First-principles data

wurtzite GaN, As_N-Fe_Ga pair, charge 0, spin 5/2, about C3v symmetry, nucleus: Ga with 4 N at 1.96 to 1.97 Å, 5.62 Å from the atom with the most spin; r2SCAN on HSE06 geometries (remark: the isotropic part lacks core polarization; in a test radical the isotropic part was over 25% off the all-electron value); isotropic hf interaction constant a of ⁶⁹Ga -3.33 MHz; Ga-69 dipolar hyperfine constant A_dip (A∥ = A_iso + 2A_dip) 0.15 MHz
In-Ga-O in the amorphous phase (In:Ga at. ratio 1:5), Ga atom (bonded to 4 O; 3.92 Å from the defect) at interstitial H (charge -1; as H on metal; nearest metals Ga at 1.7 Å, Ga at 1.8 Å, Ga at 2.7 Å, Ga at 3.2 Å and Ga at 3.2 Å); HSE06 on r2SCAN geometries (remark: such values missed their lab check; a learned potential made the glass; usually not the lowest form at this charge); ⁷¹Ga QCC (C_Q) -19.9 MHz
amorphous phase of In-Ga-Zn-O with 1:1:4 cation stoichiometry, Ga atom (bonded to 4 O at 1.82 to 1.88 Å), pristine, quenched model 5; LAK on r2SCAN geometries (remark: such values missed their lab check; a learned potential made the glass); ⁷¹Ga QCC (C_Q) 10.7 MHz
the product complex of the gas-phase protolysis WH2Cp2 + HBr → WH2CpBr + CpH, singlet; ωB97X-D3(BJ); S_rel (298 K, 1 bar, separated reactants as zero) -144.1 J/(mol K); Hirshfeld fragment charge (first reactant) 0.25 e
Si(111) covered with hydrogen except at the reacting site, band of the bend of SiH bonded to three Si (2 modes per cell) at the reacting site after the step SiH2Cl2(g) → SiH2Cl* + Cl* (at two neighbouring top atoms (bare Si and bare Si)), simulation cell of 1.2 nm²; rev-vdW-DF2 (remark: not checked against measurements; the product may have lower forms); per-cell infrared absorption intensity for light polarized normal to the surface 0.0 km/mol
the Ir2Si-terminated MnP-type IrSi(101) / 7.3 O atoms per nm² / Ir2Si-terminated MnP-type IrSi(101) junction, listed from the bottom up, close-packed rows parallel, the two leads aligned; r2SCAN (remark: an idealized interface; a lower structure may exist); net charge per unit area of the O from Bader analysis -12.5 e/nm²
adsorbed CH3N(CH3)CH2CHCH2 on Al-terminated Ni2Al3(10-11); RPBE//rev-vdW-DF2 (remark: the same calculation in rev-vdW-DF2 missed its lab check on binding energies); free energy of adsorption with harmonic vibrational contributions at 200 °C and 10 Pa 0.19 eV; free energy of adsorption with harmonic vibrational contributions at 300 °C and 10 Pa 0.51 eV; free energy of adsorption with harmonic vibrational contributions at 400 °C and 10 Pa 0.82 eV
electron-impact dissociative attachment of Zr(GeH3)Cl3 gas forming Zr(GeH3)Cl2 and Cl⁻; CCSD(T)//ωB97X-D3(BJ) (remark: not checked against measurements); thermodynamic energy threshold E_thr at 0 K 1.58 eV
polar orthorhombic (Pca21) ZrO2 with Ce on 12.5% of the cation sites, (001) film at -2% biaxial strain, one quasi-random Zr28Ce4O64 cell, uniform polarization reversal through the tetragonal structure; r2SCAN+rVV10 (remark: not checked against measurements); polarisation switching barrier 25.6 meV per formula unit; end-point energy difference of the switching path (final minus initial) at fixed dopant arrangement 4.5 meV per formula unit; Psp (half the switching charge along c) 53.2 μC/cm2
bare aluminum (111) substrate, band of the skeletal bend at C bonded to O and Ru (mixed with the skeletal bend at Ru bonded to three Al and six C; the 3rd highest in wavenumber of 3 such; one mode per cell) at the reacting site after the step Ru(dmbd)(CO)3 → Ru(dmbd)(CO)2* + CO* (dmbd = 2,3-dimethylbutadiene), simulation cell of 1.1 nm²; r2SCAN+rVV10 (remark: not checked against measurements; the product may have lower forms); per-cell infrared absorption intensity for light polarized normal to the surface 0.1 km/mol
SiH3SiHSiH3 on Si-terminated C54 TiSi2(111) with a preadsorbed iodine density of 5.9 × 10¹⁴ atoms/cm², A = 1.36 nm²; rev-vdW-DF2 (remark: the surface itself rearranges; the layer rearranges into a higher form than its reference, and a lower one may exist; the layer has a lower arrangement that the search missed); shortest adsorbate-surface Si-Si bond length 2.34 Å; shortest Si-Ti distance (adsorbate Si, surface Ti) 3.02 Å; shortest H-Ti distance (adsorbate H, surface Ti) 2.12 Å; largest Si-H bond length inside the adsorbate 1.57 Å; longest Si-Si bond length in the adsorbate 2.37 Å
NiSi2(111) surface reaction SiH3Cl* → SiH2Cl* + H* (Si-terminated slab, 15.6 at./nm² of preadsorbed Si), A = 1.15 nm²; rev-vdW-DF2; length of the breaking Si-H bond in the transition state 1.75 Å; transition-state imaginary-mode wavenumber with immobile slab atoms, sign dropped 256 cm-1; net QTAIM charge on the adsorbate in the transition state -0.33 e; zero-point energy contribution to the forward activation barrier -0.09 eV
wurtzite CdSe, K_Cd; r2SCAN+rVV10; shortest K–Se bond length, q = 0 2.97 Å; off-center distance of the K dopant, charge state 0 0.60 Å
intermediate of the gas-phase silylation Ir(EtCp)(CO)2 + SiH4 → Ir(SiH3)(CO)2 + EtCpH, singlet, whose only reacting bonds are the old Ir-C and the new Ir-Si; EtCpH: 1-ethylcyclopentadiene; PBE0-D3(BJ)//ωB97X-D3(BJ) (remark: not checked against measurements); enthalpy at 298 K with respect to the infinitely separated reactants 5.6 kJ/mol
AlTa2C (P63/mmc), Li_Ta; RPBE on r2SCAN geometries (remark: not checked against measurements); solution energy of Li relative to bulk Li and bulk Ta 1.37 eV
amorphous SiO2 on amorphous InGaZnO4 (model 2), In atom (bonded to 5 O at 2.07 to 2.48 Å and 1 N at 2.12 Å; bonded to the added N; 0.3 Å into the amorphous InGaZnO4 from the interface) at an O vacancy with added N (charge +1; 1.6 Å into the amorphous SiO2 from the interface) in a stack; HSE06 ΔSCF (remark: atoms' shifts narrowly missed their lab check; one small model of the interface); In 3d BE shift (reference: mean peak position inside the amorphous InGaZnO4, defect absent) 0.47 eV
the reaction Rh(CH2CHCH2)3* + O* → Rh(CH2CHCH2)2* + CH2CH(CH2)O* on Rh(100); rev-vdW-DF2 (remark: this method puts whole depositions too far uphill; a bond is so stretched that an adsorbate may be little more than its pieces); ΔE of reaction with adsorbates at infinite separation -0.12 eV
amorphous phase of In-Ga-Zn-O with 1:4:1 cation stoichiometry, hydroxyl's O at interstitial H (charge +1); r2SCAN with half a core hole (remark: such values missed their lab check; a learned potential made the glass; some sites include a lasting rearrangement of the glass); O K-edge XAS onset energy averaged over 32 sites (at a cross section of 0.25 Mb, broadened by 1 eV, aligned to the experimental ZnO peak) 533.95 eV; minimum O K-edge absorption onset over 32 sites (cross-section threshold 0.25 Mb, 1 eV broadening, calibrated to the measured ZnO peak) 532.93 eV; O K-edge XANES onset energy (maximum across 32 sites, 0.25 Mb cross-section criterion, 1 eV broadening, energy scale aligned with the measured ZnO peak) 534.59 eV; SD (1σ) of the O K-edge XANES onset energy over 32 sites 0.38 eV; mean O K-edge absorption onset over the 7 sites bonded to 2 Ga (cross-section threshold 0.25 Mb, 1 eV broadening, calibrated to the measured ZnO peak) 534.21 eV; O K-edge absorption onset averaged over the 6 sites bonded to 1 Ga and 1 Zn (0.25 Mb threshold, 1 eV broadening, calibrated to the measured ZnO peak) 534.10 eV
elementary step CH3OH* → CH2OH* + H* on CH2CHCH2-covered Ru(0001) with 2.9 preadsorbed CH2CHCH2 per nm², A = 1.02 nm²; rev-vdW-DF2 (remark: this method missed its lab check on clean surfaces' barriers; it binds differently on the clean surface); transition-state energy relative to that on the clean surface, both referenced to the gas phase 0.35 eV
surface reaction Al(C2H5)3* + ZrCl4* → Al(C2H5)3Cl* + ZrCl3* on an Al-terminated (110) slab of D0_23 ZrAl3; RPBE//rev-vdW-DF2 (remark: further bonds break past the saddle); activation barrier with respect to the separately adsorbed reactants 1.43 eV
In-Ga-O in the amorphous phase (In:Ga at. ratio 2:1), O atom (of a hydroxyl; neighbours In at 2.11 Å (which has 5 O), Ga at 2.18 Å (5 O), In at 2.29 Å (5 O); H at 0.978 Å; 0.98 Å from the defect) at interstitial H (charge -1; as a hydroxyl; nearest metals Ga at 2.5 Å, In at 2.6 Å, In at 2.7 Å, Ga at 2.8 Å and In at 3.5 Å); HSE06 on r2SCAN geometries (remark: such values missed their lab check; a learned potential made the glass; it may ionize in a larger cell; metals trap two of the electrons, and in HSE06 such forms are almost never as stable as charge +1); ¹⁷O QCC (C_Q) -5.96 MHz; quadrupole asymmetry parameter η 0.75
gas-phase oxidative addition of SiH4 to IrH(PF3)3 to form IrH2(SiH3)(PF3)3; collision theory for hard spheres 5 Å across (remark: not checked against measurements; no saddle was found, and the real rate may be far lower; may be far slower at low pressure); log10 of an upper limit on the rate constant (cm³ molecule⁻¹ s⁻¹) at 100 °C in the high-pressure limit -9.4; log10 of an upper limit on the rate constant (cm³ molecule⁻¹ s⁻¹) at 200 °C in the high-pressure limit -9.3; log10 of an upper limit on the rate constant (cm³ molecule⁻¹ s⁻¹) at 300 °C in the high-pressure limit -9.3; log10 of an upper limit on the rate constant (cm³ molecule⁻¹ s⁻¹) at 400 °C in the high-pressure limit -9.3
fluorinated anatase TiO2(101), with 10.3 F per nm², reaction TiH2* + F* + SiH4(g) → TiH3* + SiH3F(g) at a top Ti atom (originally bonded to 4 O and 2 F), 1.16 nm² cell; ωB97M-V//r2SCAN+rVV10 (remark: not checked against measurements; a state may be metastable); reaction energy of ligand uptake 1.84 eV
gaseous Mo(N(CH3)2)3(HCOO); ωB97X-D3(BJ); electric dipole magnitude 1.60 D
Si–O bond-breaking reaction with two HF in aqueous etching of SiO2, modeled by the Si(OSiH3)2(OH)-OH cluster, 1 M pre-complexed etchant, +3 explicit H2O, associative route; r2SCAN-D4/SMD//B3LYP-D4 (remark: this method missed its lab check); effective activation Gibbs energy at 25 °C (maximum rise above the lowest preceding minimum, reactants included) 54.9 kJ/mol; log10 k (Eyring, per bond, k in s⁻¹, 25 °C, 1 M preassociated etchant) 3.2
aqueous cleavage of the Si-O bond of SiF-O at a corner of the prism Si6O9, on the edge between its two triangles, whose other corners bear H (a cluster model of SiO2) by water (helped by H3PO4), explicit solvation by 3 further H2O, 1 mol dm⁻³ etchant, by an associative mechanism; LC-ωPBE-D3(BJ)/SMD//B3LYP-D4 (remark: this method missed its lab check); effective activation Gibbs energy at 25 °C (maximum rise above the lowest preceding minimum, reactants included) 62.6 kJ/mol; log10 k (Eyring, per bond, k in s⁻¹, 25 °C, 1 M etchant) 1.8
Si0.5Ge0.5(100)-(2×1), with one H on each dimer atom, etch step (*Ge)(*Si)(*SiH)GeH + H2O2(g) → (*Si)(*SiH)GeH(OH) + *Ge(OH) (H2O2 breaking the Ge-Ge back bond), at the Ge that starts bonded to H at 1.54, Si at 2.40, Si at 2.46 and Ge at 2.44 Å, whose 2.44 Å bond breaks, 1.22 nm² cell; r2SCAN+rVV10 (remark: not checked against measurements; one random arrangement of the alloy); pre-reaction adsorption energy (negative = favorable) -0.33 eV; energy of the product state with respect to the non-interacting reactants -2.82 eV
h-BN (P63/mmc), B on N's site next to C on N's site, at the measured lattice, charge 0, spin 1/2, about C1 symmetry, nucleus: N with 3 B at 1.47 to 1.48 Å, 2.76 Å from the atom with the most spin; PBEsol on HSE06 geometries (remark: the sign means little, as η is near 1); ¹⁴N quadrupole coupling constant e²qQ/h -0.25 MHz
initially bare amorphous HfO2 surface with O replaced by 2 F (10.0 per nm²), recoil ejection of HfF from the surface, outward-normal kick to the whole HfF group incl. shared ligands, 3 Hf-O, 2 Hf-F and 1 F-Hf bonds to the surface, Hf 3.39 Å below the highest atom, 1.19 nm² cell, 0 K, one trajectory, 18.36 eV recoil, departing fragment = kicked atoms plus ligands that stayed on them, minus any that broke away; r2SCAN molecular dynamics (remark: may be off, as the trajectory didn't conserve energy well; a learned potential made the glass); F_max, restoring force on the departing fragment 7.72 eV/Å; rise of the leaving fragment at the point of greatest force pulling it back 1.10 Å
4H-SiC (P63mc), Mg on Si's site next to Sc on Si's site, in its lowest form at each charge; r2SCAN (remark: the spin is unsure; not checked against measurements); trace of the relaxation volume tensor for q = -1, EF at the VBM 16.5 Å^3; defect relaxation volume in charge state -1 at EF = E_CBM 16.2 Å^3; gradient of formation energy against tensile biaxial strain, (001) plane, charge -1, p-type limit (EF at VBM) -465 meV/%; minimum ∂E_form/∂ε over orientations, uniaxial tension along [100] with lateral relaxation, charge state -1, Fermi level at Ev -203 meV/%; max. dE_f/dε over orientations (uniaxial stress ∥ [100], tensile ε > 0, q = -1, EF = E_VBM) -153 meV/%
zinc-blende GaAs, Au_Ga, spin magnetic moments of 3 and 2 μB in charge states +1 and 0, respectively; r2SCAN (remark: the spin is unsure; one charge would lose its carrier to a band); mass-weighted structural difference ΔQ = (Σ mi ΔR_i²)^½ between charge states +1 and 0 2.75 amu^½ Å; max. atomic displacement, +1/0 0.11 Å
single Pt atom adsorbed at a close-packed step of W(110); transition-state theory on RPBE with r2SCAN+rVV10's prefactor (remark: the same calculation in r2SCAN+rVV10 missed its lab check on barriers); k_hop,down per path (T = 25 °C) 2900 s⁻¹; k_hop,down per path (T = 100 °C) 140000 s⁻¹; k_hop,down per path (T = 250 °C) 1.2e+07 s⁻¹; k_hop,down per path (T = 400 °C) 1.4e+08 s⁻¹